DFT results

* NaIn₂I₃ (space group Immm): r2SCAN+rVV10 calculated band gap 1.65 eV
* BaLaMnO₄ (space group I4mm): HSE06 (remark: doubtful) calculated band gap 0.73 eV
* TaWMo2P4 (space group Fmm2): HSE06 calculated band gap 0.00 eV
* ordered Ba₀.₂Sr₀.₈ (space group R3̄m): AM05 calculated band gap 0.00 eV
* Sn4PbGeS2Te4 (space group Cm): PBEsol calculated band gap 0.19 eV
* MgGeZn₂S₄ (space group Pmm2): DD-r2SCANH calculated band gap 2.68 eV
* Nb4CuGaC2 (space group P-6m2): HSE12 calculated band gap 0.00 eV
* La2Al2SeS3 (space group Cm): HSE06 calculated band gap 0.70 eV